Computed values

compound; symmetry; case; functional; d_NN(Sn) at the dislocation core, q = +2 [Å]; Löwdin Q(Sn), core site, charge state +2 [e]; core-centre distance of the minimum-energy site, charge +2 [Å]; excess Voronoi volume of its most stable site in the clean dislocation core, for charge state +2 [%]
ZnO; P63mc; Sn on Zn's site at the perfect basal screw dislocation, Burgers vector 1/3⟨11-20⟩, line along ⟨11-20⟩, core structure: shuffle set, in the middle of a six-membered ring, one defect per 12.9 Å of line; r2SCAN; 2.01; 1.56; 4.0; -0.1